Calculated properties

* matlockite-type BaFI (P4/nmm), -0.8% uniaxial strain along [100]: PBEsol lattice constant c 7.922 Å, density 5.661 g/cm³, mean distance to the nearest neighbour 2.948 Å, shortest distance from Ba to its first shell of neighbours 2.652 Å, longest distance from Ba to its first shell of neighbours 2.669 Å, mean transverse strain 0.323 % [experimental value: BaFI (P4/nmm): density = 5.45 g/cm³ (Eu-doped); unstrained BaFI (PbFCl type, P4/nmm): c = 7.96 Å]
* HfZnO3 (R3c): PBEsol (remark: doubtful) lattice constant c 14.31 Å
* Zn3Pb2P2O2 (I4/mmm), -1.2% uniaxial strain along [100]: PBE+D3(BJ) lattice constant c 18.10 Å, density 7.929 g/cm³, mean distance to the nearest neighbour 2.346 Å, shortest distance from Pb to its first shell of neighbours 2.598 Å, longest distance from Pb to its first shell of neighbours 2.624 Å, mean transverse strain 0.456 %
* cadmium thiogallate (Ga2CdS4): PBE (remark: doubtful) lattice constant c 10.36 Å [experimental value: a = 5.577, c = 10.08 Å (defect chalcopyrite, 298 K)]